Simulation summary

PBEsol on HSE06 geometries predicts that the Cl_O-N_O complex in monoclinic ZrO2 (P2_1/c) (charge +3, spin 1/2, on the O site with 3 Zr at a mean 2.09 Å and the O site with 3 Zr at a mean 2.09 Å, about C1 symmetry, nucleus: Cl with 4 Zr at 2.45 to 2.97 Å and 3 O at 2.62 to 2.80 Å, part of the defect, 2.99 Å from the atom with the most spin) has a quadrupole coupling eQVzz/h of ³⁵Cl of 14.7 MHz and a net spin on the atom (in its Voronoi cell) of 0.008 electrons.